crystal & space group & system & method & remark & result \\
\hline
cyclo[C(CC)CHCH(O)CHCHCH] adsorbed on Mo(111) & - & - & rev-vdW-DF2 & - & q$_{Bader}$(ads) -2.54 e; work function change upon adsorption at one adsorbate per 1.2 nm² -0.16 eV; highest-frequency harmonic mode of the adsorbate 3087 cm⁻¹ \\
gas-phase dissociative ionization e⁻ + BMe2(PH3) → BMe2⁺ + PH3 + 2 e⁻ & - & - & B2GP-PLYP-D3(BJ)//ωB97X-D3(BJ) & not checked against measurements & thermochemical onset at 0 K 6.89 eV \\
clean m-ZrO$_{2}$(-111) & - & B atom (in B2H6; bonded to 4 H, and to Zr of the surface) of reacted B2H6 (rearranged), surface concentration Γ = 0.75 nm⁻² & PBEsol ΔSCF on r2SCAN+rVV10 geometries & not checked against measurements; other products may be lower & B 1s BE shift (reference: B attached to B and 4 H in B$_{2}$H$_{6}$ vapor) -3.40 eV \\
aqueous Si(SiH$_{3}$)$_{2}$(OH)-GeH$_{3}$ + F⁻ reaction (Si–Ge cleavage, SiGe cluster model) & - & 3 extra explicit H2O, [etchant] = 1 M, direct, adduct-free alternative to the lowest pathway found & PBE0-D3(BJ)/SMD//B3LYP-D4 & this method missed its lab check; ωB97M-V's barriers for Ge and SiGe are far above those from measured etch rates & ΔG‡(25 °C, largest rise from reactants or any earlier minimum) 63.9 kJ mol⁻¹ \\
baddeleyite-type HfO$_{2}$ & - & interstitial N atom, overall spin moment 0 μB when the defect charge is -1, 1 μB when it is -2 & DD-r2SCAN & a lower electronic state was found; one charge is never the lowest (negative U); one vibration describes it poorly; the host also self-traps holes; from an extrapolated curve; such barriers missed their lab check, and real ones can be far lower & Marcus barrier for hole capture in charge state -2 0.18 eV \\
Mg and W co-doped wurtzite AlN (37.5% and 12.5% of cation sites, respectively) & - & cell and ions relaxed to zero stress, single Al$_{24}$Mg$_{18}$W$_{6}$N$_{48}$ SQS cell & PBEsol & not checked against measurements & cell length a 3.282 angstrom; c-axis lattice constant 4.981 angstrom \\
zinc-blende Si$_{0.5}$Ge$_{0.5}$ & - & interstitial Pt atom, ordered alloy, lowest-energy configuration along the migration path & PBEsol & not checked against measurements & Ω$_{rel}$ at q = 0 14.8 Å³ \\
hcp Os & - & - & r2SCAN + SOC + Boltzmann transport & - & EMFP at 295 K, ∥ a (ρλ product / phonon-limited resistivity) 7.21 nm; λ$_{c}$ at 295 K, electron mean free path from (ρλ)_c/ρ$_{ph}$,c 7.20 nm; current-weighted electron mean free path along the a axis at 295 K 7.64 nm; current-weighted electron MFP along c at 295 K 7.43 nm \\
helium–zinc neutral-atom pair in isolation & - & ΔE = E$_{pair}$ − ΣE_atom, lowest electronic state identified & scalar-relativistic CCSD(T) & not checked against measurements & pair interaction energy at an interatomic distance of 1.2 Å 5.851 eV; pair interaction energy at an interatomic distance of 1.3 Å 4.206 eV; pair interaction energy at an interatomic distance of 1.4 Å 3.117 eV; pair interaction energy at an interatomic distance of 1.5 Å 2.364 eV; pair interaction energy at an interatomic distance of 1.6 Å 1.821 eV; pair interaction energy at an interatomic distance of 1.8 Å 1.104 eV \\
Y- and Ta-codoped o-HfO$_{2}$ (Pca2₁), Y at 12.5% and Ta at 12.5% of the cation sublattice & - & stress-free, one Hf$_{24}$Y$_{4}$Ta$_{4}$O$_{64}$ SQS, monodomain, 1 = long axis, 3 = polarization direction with fluorite as the nonpolar reference & r2SCAN & not checked against measurements & e33 -1.46 C/m2; e31 -2.20 C/m2; e32 -1.57 C/m2; e15 -0.35 C/m2; e24 0.68 C/m2 \\
Rh(CH$_{2}$CHCH$_{2}$)$_{3}$ adsorbed on the Rh(111) surface precovered with 5.7 × 10^14 NH/cm² & - & lateral cell area: 1.57 nm² & optB88-vdW//rev-vdW-DF2 & the same calculation in rev-vdW-DF2 missed its lab check on clean surfaces & adsorption energy E$_{ads}$ (negative = bound) -0.90 eV \\
a-InGaZnO$_{4}$ (low density, 5.53 g/cc) & - & In atom (with a share of the trapped electrons; neighbours O at 2.13, 2.25, 2.29 and 2.64 Å; nearest metal In at 2.85 Å; 1.93 Å from the defect) at an O vacancy holding one H (charge -1; as H on metal; the missing O was bonded to 2 In and 1 Ga; nearest metals In at 1.9 Å, Ga at 1.9 Å, In at 2.1 Å, Zn at 3.9 Å and Zn at 3.9 Å) & r2SCAN & a learned potential made the glass; metals trap two of the electrons, and in HSE06 such forms are almost never as stable as charge +1 & defect-induced increase in the s-electron population of the atom's sphere 0.14 \\
polar orthorhombic (Pca21) HfO2 with Si on 6.25% of the cation sites & - & (001) film at 0% biaxial strain, one quasi-random Hf30Si2O64 cell & HSE06 on r2SCAN+rVV10 geometries & not checked against measurements & computed bandgap (counting any defect levels) 6.1 eV \\
copper adatom on aluminum (100) & - & - & PBEsol & the same calculation in r2SCAN+rVV10 missed its lab check on barriers & lowest-barrier direction's hop activation energy 1.128 eV; barrier for replacement of a surface-layer atom by the adatom (exchange process) 0.339 eV \\
polar orthorhombic (Pca21) ZrO2 with Sr on 3.12% of the cation sites and compensating vacancies on 1.56% of the O sites & - & (111) film at 0% biaxial strain, one quasi-random Zr31SrO63 cell, uniform polarization reversal with oxygen crossing the cation planes, through Pbcm & PBEsol & not checked against measurements & barrier height for polarization switching 132.9 meV per formula unit; relative energy of the reversed state (initial state = 0, dopants not redistributed) -0.1 meV per formula unit; ferroelectric polarization P$_{s}$ along c, half of the total reversal 2P_s 64.6 μC/cm² \\
CuAl2 & I4/mcm & Ta migration by the vacancy mechanism, on Al's site, paired with a vacancy of Al & r2SCAN & this method missed its lab check & activation energy of diffusion at a fixed vacancy concentration 0.90 eV \\
α-cristobalite SiO$_{2}$(101) with 4.9 Q³ silanols per nm² & - & ordered monolayer of the aminosilane C15H36N2Si (O-H* + R-SiMe2(NMe2) → O-SiMe2R* + HNMe2, R = 11-aminoundecyl), surface density 2.45 molecules per nm², 2 in each cell & r2SCAN+rVV10 on rev-vdW-DF2 geometries & this kind of calculation missed its lab check; such changes were mostly too negative & ΔΦ (vacuum level shift, no band bending) -1.52 eV \\
gas-phase reaction AlEt2Cl + NH3 → AlEtCl(NH2) + C2H6 & - & - & transition-state theory on PBE0-D3(BJ) & not checked against measurements; the barrier from the reactants' complex may be much higher & log10 of the reaction frequency per molecule (s⁻¹) in 100 Pa of co-reactant at 200 °C 2.0; log10 of the reaction frequency per molecule (s⁻¹) in 100 Pa of co-reactant at 300 °C 2.1; log10 of the reaction frequency per molecule (s⁻¹) in 100 Pa of co-reactant at 400 °C 2.2 \\
gaseous InMe(iPr)⁺ & - & singlet, cation of: isopropyl(methyl)indium & ωB97X-D3(BJ) & - & stockholder (Hirshfeld) charge on In 0.89 e; Hirshfeld charge of the methyl ligand 0.00 e; iPr group charge (Hirshfeld) 0.11 e \\
AlH(Me-amd) adsorbed on Al-terminated RuAl(100) & - & Me-amd: N,N'-dimethylacetamidinate & rev-vdW-DF2 & some starts fell apart, so it may be short-lived & intra-adsorbate C–C bond length 1.50 angstrom; intra-adsorbate Al–H bond length 1.75 angstrom \\
θ-Al2O3 & C2/m & vacancy of Al, charge -1, spin 1, on the Al site with 4 O at a mean 1.77 Å, about C2h symmetry, nucleus: O with 2 Al at 1.89 Å, with the most spin, mean of 2 alike & PBEsol on HSE06 geometries & - & isotropic hyperfine interaction with the oxygen-17 nucleus -15.3 MHz; ¹⁷O anisotropic HFCC A$_{aniso}$ (A∥ = A$_{iso}$ + 2A_aniso) -53.5 MHz; e²qQ/h for ¹⁷O -11.8 MHz; net unpaired spin inside the atomic Voronoi polyhedron 0.725 electrons \\
fluorine interstitial in an platinum(111)/amorphous HfO$_{2}$/platinum(111) stack & - & 1.9 angstrom from the electrode's outer atomic plane at interface no. 1, 9.9×10¹³ per square centimetre & HSE06 & one site in one model; only metastable here; run without spin & change in the electrode's Bader electron count caused by the defect -0.52; net atomic charge of F from Bader analysis -0.80 e \\
a-InZnO (In:Zn = 1:5) & - & O vacancy (charge +1; the missing O was bonded to 1 In and 4 Zn; nearest metals Zn at 2.0 Å, Zn at 2.0 Å, Zn at 2.0 Å, In at 2.5 Å and Zn at 2.7 Å) & HSE06 on r2SCAN geometries & not checked against measurements; a learned potential made the glass; it may ionize in a larger cell; this form is never the stable one in HSE06 & overall ESR hyperfine broadening from In, Ga and H nuclei (standard deviation σ) 13.7 mT; square root of the second central moment of the full EPR spectrum due to In, Ga and H hyperfine interactions without the nucleus contributing most 7.8 mT; unpaired-spin participation ratio relative to the cell size (about 150 atoms) 0.087 \\
gaseous GaMe2(OH)⁺ & - & doublet, cation of: hydroxodimethylgallium & ωB97X-D3(BJ) & - & energy of zero-point vibrations 2.264 eV \\